First-principles data

At the r2SCAN+rVV10 level, a surface Mo atom (bonded to 10 Mo, and to Si of the adsorbate; level with the adsorbate-free surface's top heavy atom) beside intact adsorbed SiCl2 on Mo(110) (clean surface) (coverage 0.89 per nm²) (remark: at best metastable, as a reacted form is lower) shows a smallest bonded Mo–Mo distance of 2.68 Å, a maximum bond distance r_max(Mo–Mo) of 3.23 Å and a Mo–Si bond length to the adsorbate of 2.40 Å.